Computed values

With DFT (LDA), we obtain for a 2D sheet of rhombohedral SnZnSe2 (space group #160) (1-layer-thick film) (remark: doubtful) an electron affinity of 5.15 eV.
Calculations on the (100) surface of orthorhombic calcium manganese oxide (space group #62) (d_slab = 10.6 Å) with LAK (remark: not the ground state) yield an electron affinity of 5.58 eV.
Calculations on a sheet of Bi4Sb2Te9 with HSE06@PBE yield an electron affinity of 4.24 eV.
Calculations on the (001) surface of TiO2(B) (space group C2/m) (12.7 Å film) with DFT-PBE yield an electron affinity of 4.42 eV. Experiment gives TiO2 (phase not stated) an electron affinity of 4.1 eV.
Calculations on the (11-20) surface of rhombohedral ordered Ga0.8Al0.2P (space group #160) (d_slab = 3.8 Å) with DFT-PBEsol yield an electron affinity of 3.84 eV.
With DFT-PBE, we obtain for the (110) surface of zinc-blende gallium mononitride (space group #216) (d_slab = 6.4 Å) an electron affinity of 3.95 eV. Experimentally, GaN (wurtzite, P63mc) has an electron affinity of 4.1 eV (298 K).
Calculations on the (110) surface of β-Y2Si2O7 (space group C2/m) (10.8 Å film) with DFT-PBE yield an electron affinity of 2.08 eV.
With DFT-PBEsol, we obtain for the (110) surface of fluorite strontium difluoride (space group #225) (d_slab = 8.0 Å) an electron affinity of 0.86 eV.
Calculations on the (110) surface of cubic aluminium nitride (space group #225) (d_slab = 7.2 Å) with HSEsol yield an electron affinity of 3.42 eV. In experiments on AlN (phase not stated), the electron affinity is 1.9 eV (clean surface, approximate).
With HSE06@PBE, we obtain for a (10-10) slab of Sr2MgH6 (thickness ≈ 9 Å, indices referred to the ordered cell) an electron affinity of 1.05 eV.
With DFT-PBE, we obtain for the (111) surface of cubic cesium hexaiodostannate(IV) (space group #225) (d_slab = 20.9 Å) an electron affinity of 5.30 eV.
With DFT-PBEsol, we obtain for the (100) surface of orthorhombic ordered In0.2Ga0.2Al0.6As (space group #44) (d_slab = 8.1 Å) an electron affinity of 4.20 eV.
Calculations on the (010) surface of monoclinic KO3Cl (space group P21/m) (5.6 Å film) with DFT (r2SCAN) yield an electron affinity of 0.99 eV.
Calculations on a sheet of BN with DFT (r2SCAN) yield an electron affinity of 0.80 eV.
Calculations on the (010) surface of orthorhombic BaCl2 (space group Pnma) (4.7 Å film) with HSE06@PBE yield an electron affinity of 1.78 eV.
With HSE06@PBE, we obtain for the (0001) surface of phenacite-type trigermanium tetranitride (d_slab = 7.7 Å) an electron affinity of 4.75 eV.